monoclinic Cu2Fe2Ge4O13 in P21/m by r²SCAN+U => K_0 96 GPa
monoclinic potassium sodium ruthenium oxide (KNaRu2O8) in C2/m by r²SCAN => formation energy per atom -1.2 eV per atom